Calculated properties

Q: What does PBEsol give for a neutral Hf self-interstitial (Hf_i) in BrCs2HfI5 (space group I4mm, #107) (36-atom supercell, elemental reference states)?
A: The defect formation energy is 3.41 eV.

Task: estimate the MS0 result for a Fe dopant on a Mn site (FeMn) in Co4MnY (space group F-43m, #216) (substituted fraction x = 1/4).
Answer: electronic density of states near the Fermi level (within about 0.4 eV) 0.706 states/eV per atom, near-E_F spin polarization -54.04 %, net magnetic moment of the simulation cell (spin only) 38.35 μ_B and largest atomic spin magnetic moment 3.954 μ_B

Task: estimate the r2SCAN result for barium tungstate (001) (space group P2_1/m, #11) (film thickness 14.6 Å).
Answer: surface energy per unit area 0.39 J/m²

Q: What does SG4 give for the (0001) surface of Ir (space group R-3m) (13.3 Å film)?
A: The workfunction is 5.44 eV.
When Ir (phase not stated) is measured, the work function is 5.4 eV (zero-temperature intercept of linear fit in T).

Q: What does PBEsol give for a neutral Ne interstitial (Ne_i) in Na2NbO4Tl (space group I-42m, #121) (simulation box of 32 atoms)?
A: The energy at which optical absorption first reaches 10 per micrometre is 3.618 eV, the reflectance at 589 nm is 14.09 %, the real part of the complex refractive index at 589 nm is 2.202, the 589 nm extinction coefficient is 0.000, the real part of the complex refractive index at 193 nm is 2.088 and the 193 nm extinction coefficient is 1.071.

Q: What does PBEsol give for BaFeN3 (space group P-1, #2)?
A: The electronic density of states near the Fermi level (within about 0.4 eV) is 0.344 states/eV per atom, the near-E_F spin polarization is -24.90 % and the largest atomic spin magnetic moment is 0.192 μ_B.

Task: estimate the PBEsol result for the (10-10) surface of CsH (space group P63/mmc) (11.2 Å film).
Answer: surface energy per unit area 0.18 J/m²

Task: estimate the PBEsol result for a neutral Ti-on-Mg antisite (TiMg) (site 1 of 2) in Mg4N8Ta3Ti (space group R-3m, #166) (32-atom supercell, elemental reference states).
Answer: defect formation energy -1.32 eV

Task: estimate the PBEsol result for a neutral Nb-on-Zn antisite (NbZn) in NbPd6Zn (space group P4/mmm, #123) (32-atom supercell, elemental reference states).
Answer: defect formation energy -0.22 eV

Q: What does r2SCAN give for Co2InTi2 (100) (space group P4/mbm, #127) (film thickness 10.5 Å)?
A: The electronic density of states near the Fermi level (within about 0.2 eV) is 0.729 states/eV per atom.

Q: What does PBEsol give for a Te dopant on a Ga site (TeGa) (site 1 of 2) in monoclinic gallium(III) sulfide (substituted fraction x = 1/24) (remark: doubtful)?
A: The computed largest spacing between adjacent energy levels near the Fermi level is 0.604 eV.
As measured, undoped Ga2S3 (Cc) has a band gap of 3.4 eV.

Task: estimate the r2SCAN result for Mo7Nb4PbTi4 (space group Cmmm, #65) (middle pair) (remark: doubtful).
Answer: energy of the pair relative to the two isolated defects 0.050 eV